Simulation summary

monoclinic Li₇Ru₆O₁₈ (lithium ruthenium oxide) (C2/m) by r2SCAN, with faces that a learned potential relaxed and DFT didn't -> formation energy of a 5 nm nanoparticle from MLIP-relaxed slabs (no DFT relaxation) -1.442 eV atom⁻¹
cubic K₃BiO₃ (potassium bismuth oxide) (I4̄3m) by BEEF-vdW, with faces that a learned potential relaxed and DFT didn't -> formation energy of a 5 nm nanoparticle from MLIP-relaxed slabs (no DFT relaxation) -1.391 eV atom⁻¹